Calculated properties

When bis(ethylcyclopentadienyl)ruthenium adsorbed on a full inhibitor layer of 1,2-ethanedithiol (bound by ethanedithiol → C2H5S2* + ½ H2; 6.1 per nm²) on clean copper (111) surface (1.48 nm² supercell) is calculated with r2SCAN+rVV10 (remark: not checked against measurements), the non-dissociative adsorption energy (negative if bound) is -0.74 eV.
We ran HSE06-D3(BJ)//r2SCAN+rVV10 on the reaction MoH(C5H5)2* + H2 → MoH2(C5H5)* + CpH on amorphous TiO$_{2}$ surface with an OH density of 4.1 nm⁻² and chemisorbed O-MoH(C$_{5}$H$_{5}$)$_{2}$* formed when MoCp2H2 reacts at O-H* and releases H$_{2}$ (1.46 nm² supercell) (remark: not checked against measurements; a lower path may exist; one patch of a glass that a learned potential made; the adsorbed and transition states count from slightly different forms of the surface; the reference surface relaxed to a lower form; the surface rearranged as it relaxed) and found that its E$_{a}$ from the adsorbed state is 1.66 eV.